We ran r2SCAN+rVV10 on the band of the bend of OH bonded to Si (mixed with the Si-O stretch of OH bonded to Si; motion of the slab's own bonds; 3 modes per cell) at the reacting site after the step O-SiMe3* + AlMe3 → O-AlMe2* + SiMe4 (earlier: SiMe3(NMe2) binds at O-H and loses NMe2 as HNMe2) on α-cristobalite SiO2(101) with a single-silanol density of 4.9 nm⁻² (A_cell = 1.6 nm²) (remark: such values missed their lab check in r2SCAN+rVV10; the product may have lower forms) and found that its intensity-weighted harmonic frequency ΣI_iω_i/ΣI_i is 893 cm^-1.